{"formula": "Si2Cl6 on Si-terminated C54 TiSi2(111) with 8.8 preadsorbed Si atoms per nm²", "case": "A = 1.36 nm²", "xc": "optB88-vdW//rev-vdW-DF2", "remark": "the same calculation in rev-vdW-DF2 missed its lab check on clean surfaces", "adsorption energy, with more negative values meaning stronger binding [eV]": -0.72, "ΔE_ads relative to the clean surface (positive = weaker adsorption) [eV]": -0.07}